amorphous InGaZnO4, In atom (bonded to 6 O; 3.95 Å from the defect) at an O vacancy (charge +2; the missing O was bonded to 1 In, 1 Ga and 1 Zn; nearest metals In at 2.1 Å, Zn at 2.2 Å, Ga at 2.4 Å, Zn at 2.9 Å and Zn at 3.0 Å) by r2SCAN (remark: not checked against measurements; a learned potential made the glass; without the cell's charged background, about 0.2 eV higher per unit of positive charge; with the core hole its sign may differ) => initial-state In 1s core-level binding energy shift relative to the In average in the defect-free film 0.23 eV, ΔEB(In 1s, initial state) with respect to the same site in the defect-free cell -0.21 eV